Simulation summary

Compound & System & Theory & Remark & log10 of the reactive uptake coefficient at 300 °C, excluding site blocking by the layer \\
\hline
the reaction N2H4* → 2 NH2* on Ru(0001) precovered with 11.8 F per nm² & 1.02 nm² cell & harmonic transition-state theory on optB88-vdW//rev-vdW-DF2 & the same calculation in rev-vdW-DF2 missed its lab check on clean surfaces' barriers; any barrier to entering the layer is left out & 0.0 \\